1. bare a-InGaZnO4, surface In atom (bonded to 4 O, and to Cl of the adsorbate; 1.2 Å below the adsorbate-free surface's top heavy atom) beside intact adsorbed ZrCl4, coverage = 0.86/nm2: r2SCAN ΔSCF on r2SCAN+rVV10 geometries (remark: its lab check passed, but had no case like this; one small patch, and a learned potential made the glass; its calibration, in a metal, may not carry over) binding energy Eb of the indium 3d5/2 level with respect to the vacuum level of the surface without adsorbates (calibrated to one measured line) 450.67 eV
2. non-crystalline TiO2 with 4.1 surface OH groups per square nanometer, reaction O-H* + RuCpEt(CO)2 → O-Ru(C5H5)(CO)2* + C2H6 (RuCpEt(CO)2 = dicarbonyl(cyclopentadienyl)(ethyl)ruthenium), 1.46 nm² supercell, gas pressure 10 Pa: transition-state theory on rev-vdW-DF2//r2SCAN+rVV10 (remark: not checked against measurements; one patch of a glass that a learned potential made) activation energy from the local Arrhenius slope for gaseous product desorption at 250 °C 0.16 eV, log10[k_des(product) (s⁻¹)] at 250 °C 12.8
3. a-InGaZnO (In:Ga:Zn = 4:2:3), O atom (neighbours Ga at 1.80 Å (which has 4 O), Ga at 1.84 Å (3 O), In at 2.21 Å (6 O); 2.9 Å from the defect) at an O vacancy (charge +1; the missing O was bonded to 1 In, 1 Ga and 2 Zn; nearest metals Ga at 1.9 Å, Zn at 2.2 Å, Zn at 2.2 Å, In at 2.9 Å and Ga at 3.2 Å): LAK on r2SCAN geometries (remark: a learned potential made the glass; this form is never the stable one in HSE06) l = 0 component of the spin population in the atom's PAW augmentation sphere 0.004 electrons, np↑ − np↓ within the atomic PAW sphere 0.044 electrons
4. interstitial O near the interface of amorphous Al2O3 on amorphous InGaZnO4, 1.5 Å into the amorphous InGaZnO4 from interface 1, bonded to 1 O at charge +2, bonded to 1 Al + 1 Ga at charge -2: hybrid DFT (HSE06) (remark: one site in one model; its depth differs with its charge) total spin moment in charge state -1 1 μB, shortest bond length of the O atom, to Al, charge state -1 1.74 Å, IAO charge of the O atom, charge state -1 -0.79 e, largest Hirshfeld atomic magnetic moment, on O, in charge state -1 0.50 μB
5. Mo in Im-3m, in shear on (001) along [100], other stresses relaxed: DFT (r2SCAN) true (Cauchy) shear stress when sheared by 21% 20.3 GPa, true (Cauchy) shear stress when sheared by 24.5% 22.0 GPa, true (Cauchy) shear stress when sheared by 26.2% 21.9 GPa, true (Cauchy) shear stress when sheared by 28% 21.0 GPa
6. amorphous In-Ga-Zn oxide (In:Ga:Zn = 4:1:1), O atom (of a hydroxyl; neighbours In at 2.13 Å (which has 5 O), In at 2.25 Å (6 O), In at 2.53 Å (6 O); H at 0.978 Å; 0.98 Å from the defect) at interstitial H (charge +1; as a hydroxyl; nearest metals In at 2.4 Å, In at 2.6 Å, In at 2.7 Å, Zn at 2.7 Å and In at 3.1 Å): HSE06 on r2SCAN geometries (remark: such values missed their lab check; a learned potential made the glass) C_Q(¹⁷O) -5.02 MHz, asymmetry parameter of the nuclear quadrupole interaction 0.34
7. amorphous In-Ga-Zn oxide (In:Ga:Zn = 1:2:1), Zn atom (bonded to 4 O; 2.39 Å from the defect) at an O vacancy holding one H (charge +1; as H on metal; the missing O was bonded to 3 Ga; nearest metals Ga at 1.9 Å, Ga at 2.3 Å, Ga at 2.3 Å, Zn at 2.5 Å and Ga at 3.4 Å): DFT (r2SCAN) (remark: not checked against measurements; a learned potential made the glass; without the cell's charged background, about 0.2 eV higher per unit of positive charge; with the core hole its sign may differ) Zn 1s binding energy shift in the initial-state approximation, relative to the Zn mean in the pristine film 0.16 eV, initial-state chemical shift of the Zn 1s XPS binding energy from the same atom's defect-free value 0.24 eV
8. gaseous ZrCp2Me, name: bis(cyclopentadienyl)(methyl)zirconium: PBE0-D3(BJ)//ωB97X-D3(BJ) (remark: not checked against measurements; a ground state's spin is unsure) adiabatic electron affinity (AEA) 0.15 eV, negative-ion vertical detachment energy 0.18 eV
9. bare W(110) surface, tetrakis(dimethylamido)hafnium adsorbed on a full inhibitor layer of 1,2-ethanedithiol (bound by ethanedithiol → C2H4* + 2 S* + H2; 2.0 per nm²), 1.48 nm² supercell, gas pressure 10 Pa: transition-state theory on r2SCAN+rVV10 (remark: not checked against measurements; the inhibitors move aside, over an unknown barrier; with estimated vibrations) log10 θeq of the intact molecule at 250 °C, neglecting reactions -8.3
10. breaking of the Si-Ge bond in a cluster model of SiGe, SiH2(OH)-Ge(GeH3)3, on reaction with OH⁻ in the aqueous phase, 1 M etchant, 3 more waters treated explicitly, associative channel: ωB97M-V/SMD//B3LYP-D4 (remark: this method missed its lab check; ωB97M-V's barriers for Ge and SiGe are far above those from measured etch rates) effective activation Gibbs energy at 25 °C (maximum rise above the lowest preceding minimum, reactants included) 53.2 kJ/mol, log10 of the reaction rate per bond in 1/s from the Eyring equation at 25 °C with 1 M etchant 3.5, Eyring log(k2/M⁻¹ s⁻¹) per bond at 25 °C and infinite dilution 5.6
11. bare Ru(0001), ordered monolayer of the sulfonic acid C8H18O3S (R-SO3H → RSO3* + ½ H2, R = octyl), 3.17 molecules per nm², 1 per cell: rev-vdW-DF2 (remark: this kind of calculation missed its lab check; such tilts were far too large) chain tilt with respect to the substrate normal 52 deg
12. surface reaction CHNH(a) → CH(a) + NH(a) on NiSi(010) terminated by both Ni and Si atoms (cell with b < a < c): RPBE//rev-vdW-DF2 (remark: not checked against measurements) reaction energy with each species adsorbed separately -0.59 eV
13. N substituting for one Ta atom at a depth of 1.2 Å in Si-terminated TaSi2(10-12), N moves off-site on relaxation: r2SCAN+rVV10 on rescaled rev-vdW-DF2 geometries (remark: the same calculation in rev-vdW-DF2 missed its lab check on pure metals) formation energy of substitutional N at the Ta site relative to NH3(g) − 3/2 H2(g) and Ta(s) 3.57 eV, segregation energy ΔE_seg referenced to a like site 4.2 Å beneath the surface (negative values favour this site) -1.71 eV
14. corundum (aluminium oxide), gold interstitial (Au_i), charge +1, atom: Al with 6 O at 1.80 to 1.94 Å and 2 Al at 2.31 to 2.32 Å, part of the defect: r2SCAN ΔSCF (remark: such values missed their lab check, which had only other elements) EB(Al 2p) − EB(Al 2p, perfect crystal) 0.70 eV, initial-state Al 2p binding-energy shift with respect to the pristine crystal 0.87 eV, final-state term of the Al 2p CLS (referenced to the defect-free bulk) -0.17 eV
15. CN adlayer on the Al/Ni-terminated NiAl(110) surface, slab cell with a surface area of 0.94 nm²: optB88-vdW//rev-vdW-DF2 (remark: not checked against measurements; at best metastable in rev-vdW-DF2; lies above a mixture of thinner and denser layers in rev-vdW-DF2; may be far too high, as forms that rebuild the surface were set aside) adlayer formation energy per adsorbate at 11.7 nm⁻², from CH4(g), NH3(g) and H2(g) 3.03 eV
16. gaseous B(PH3), name: (phosphine)boron: binary-encounter-Bethe (BEB) theory on Hartree-Fock orbitals with an ωB97M-V threshold (remark: not checked against measurements; a ground state's spin is unsure) total electron-impact ionization cross section at 8 eV 0.235 Å², total electron-impact ionization cross section at 10 eV 0.872 Å², total electron-impact ionization cross section at 12 eV 1.65 Å², total electron-impact ionization cross section at 15 eV 2.56 Å², total electron-impact ionization cross section at 20 eV 4.21 Å², total electron-impact ionization cross section at 30 eV 6.29 Å²
17. gaseous trifluoroacetylacetone (enol) (Htfac), C atom (bonded to O and 2 C; C-O 1.24 Å, C-C 1.41 to 1.54 Å), isolated molecule: PBEsol ΔSCF on r2SCAN+rVV10 geometries vacuum-referenced C 1s core-level binding energy calibrated against one experimental peak 293.58 eV, XPS chemical shift of C 1s vs. C bonded to 4 H in CH4(g) 2.74 eV
18. gas-phase dissociative ionization e⁻ + InMe2(SMe) → InMe2⁺ + SMe + 2 e⁻: r2SCAN-D4//ωB97X-D3(BJ) (remark: not checked against measurements) 0 K thermochemical threshold energy 8.89 eV
19. gaseous CH2CHCF2CF2: ωB97M-V//ωB97X-D3(BJ) (remark: not checked against measurements) adiabatic IP 8.24 eV
20. TiN(100) (clean surface), reaction [C4H9O3P]H* + HfCl4 → [C4H9O3P]HfCl3* + HCl at a full inhibitor layer of butylphosphonic acid (bound by BuPO3H2 → PC4H10O3* + ½ H2; 5.6 per nm²), less one molecule per cell,, 1.78 nm² supercell, gas pressure 10 Pa: transition-state theory on r2SCAN+rVV10 (remark: not checked against measurements; an unconfirmed saddle; with estimated vibrations) Arrhenius activation energy of the surface reaction starting from the adsorbed state at 250 °C 1.64 eV, log10 A (s⁻¹), reaction from the adsorbed state, 250 °C 11.6, log k (base 10, k in s⁻¹) for the surface reaction from the adsorbed state at 250 °C -4.2, lg(k_rev/s⁻¹), T = 250 °C 8.1, lg of the reactive collision probability at the surface at 250 °C -17.1
21. O vacancy in the vicinity of the a-Al2O3/a-ZrO2 interface, z = 0.6 Å into a-ZrO2 (z = 0 at interface 2), bonding neighbors: 1 Al, 3 Zr: TASK (remark: one site in one model; a nearby site is lower; a lower state of another sort isn't counted; a lower structure may be missing; the same calculation in HSE06 missed its lab check) spacing of the (q/q−1) and (q+1/q) charge transition levels, U_eff = ε(q/q−1) − ε(q+1/q), at q = +1 0.16 eV
22. a-In-Zn-O (cation ratio In:Zn = 1:1), O atom (neighbours In at 2.06 Å (which has 5 O), In at 2.14 Å (5 O), In at 2.19 Å (6 O); 3.16 Å from the defect) at an O vacancy (charge 0; the missing O was bonded to 3 In and 1 Zn; nearest metals In at 2.0 Å, In at 2.4 Å, Zn at 2.6 Å, In at 2.8 Å and Zn at 3.4 Å): LAK with a full core hole on r2SCAN geometries (remark: such values missed their lab check; a learned potential made the glass) change in oxygen K-edge X-ray absorption onset energy from that of the same atom without the defect -0.74 eV, E_centroid(with defect) − E_centroid(without defect) for the same atom's O K-edge absorption 0.30 eV
23. Cu atom inserted into amorphous Ru46W28N26, initially placed in the largest voids and relaxed, averaged over sites: RPBE on r2SCAN geometries (remark: not checked against measurements; a learned potential made the glass; the glass settled further at some sites) solution energy referenced to bulk Cu 0.49 eV
24. HfSiO4 in I41/amd, Al on Si's site, charge 0, spin 1/2, about Cs symmetry, nucleus: O with 1 Si at 1.63 Å and 2 Hf at 2.11 to 2.30 Å, 2.79 Å from the atom with the most spin, mean of 2 alike: r2SCAN on HSE06 geometries (remark: a lower, rearranged state exists; in a test radical the isotropic part was over 25% off the all-electron value) isotropic part of the ¹⁷O hyperfine tensor -5.39 MHz, electron–nuclear dipolar coupling constant T for ¹⁷O (A∥ = A_iso + 2T) -6.48 MHz
25. first transition state in the aqueous oxidation of the Si-Ge bond of Si(GeH3)(OH)2-GeH3 (a cluster model of SiGe) by H2O2 with HCl, 3 further explicit waters, etchant at 1 mol/L, its parts already together, multistep oxidation; at this point: Si-O forms and H transfer: ωB97M-V/SMD//B3LYP-D4 Wiberg bond order between the central Si and the leaving Ge 0.90, intrinsic atomic orbital partial charge on the central silicon atom 1.09 e, leaving Ge atom charge (IAO) 0.17 e, Wiberg bond index (WBI) for the incipient Si–O bond 0.45
26. gas-phase reaction Pt(Me-amd)2 → Pt(Me-amd) + Me-amd, Me-amd: N,N'-dimethylacetamidinato: PBE0-D3(BJ) (remark: not checked against measurements) bond dissociation enthalpy at 298 K 454.0 kJ/mol, reaction entropy change at 298 K, 1 bar 221 J/(mol K)
27. perovskite-type LaAlO3, film orientation: (110), biaxial strain: 0%, SG: C2/c: DFT (PBEsol) (remark: not checked against measurements; its symmetry isn't settled) elastic strain energy relative to the stress-free state 0.2 meV per formula unit, ½(σ11 + σ22) in the film plane (positive when tensile) -0.4 GPa
28. O on N's site in a stack of amorphous SiO2 between TaN(001) electrodes with 4.0 more O per nm², 3.5 Å deep in the electrode from interface 2, site with 6 Ta nearest neighbours, areal density 8.0×10¹³ cm⁻²: DFT (PBEsol) (remark: one site in one model; the defect moves or rebonds away from this site; only its sign was checked against measurements) ΔΦe, positive for increasing effective work function -0.02 eV
29. aluminum and niobium co-doped HfO2, antipolar orthorhombic phase (Pbca), at 12.5% and 12.5% of cation sites, respectively, cell and ions relaxed to zero stress, single Hf24Al4Nb4O64 SQS cell: DFT (r2SCAN) (remark: not checked against measurements) shortest edge length of the pseudo-cubic unit cell 4.945 Å, intermediate pseudocubic lattice parameter 5.022 Å, pseudocubic long-axis length 5.169 Å
30. Cu impurity at the coincidence-matched Ru(0001)/Ta(110) (bcc) heterointerface, area per solute 0.76 nm², surface cell ratio 6:5, relative rotation 19.5°, residual Ta strain 0.2% / -1.8%: RPBE (remark: the same calculation in r2SCAN missed its lab check; an idealized interface, with no sites tried inside the Ta; the conductor would break within itself first) Rice-Wang change in cleavage work per impurity atom (negative when embrittling), impurity left on the Ru side of the cleaved interface -0.46 eV
31. one N2 molecule on free-standing monolayer h-BN with a ten-atom hole (two fused rings) whose 8 rim atoms each carry one H, the relaxed defect's two sides differ, and one is called the upper: RPBE-D3(0) on r2SCAN+rVV10 geometries (remark: r2SCAN+rVV10 missed its lab check on the few such cases measured) adsorption energy (in its physisorption well on the upper side, negative if bound) -0.126 eV, adsorption energy (in its physisorption well on the way out below, negative if bound) -0.166 eV
32. gas-phase reaction IrF5 + SiH4 → IrHF4 + SiH3F: r2SCAN-D4//PBE0-D3(BJ) (remark: not checked against measurements; the reactants first form a complex; oxidative addition wasn't searched) one-step enthalpic barrier at 298 K, measured from the isolated reactants -108.8 kJ/mol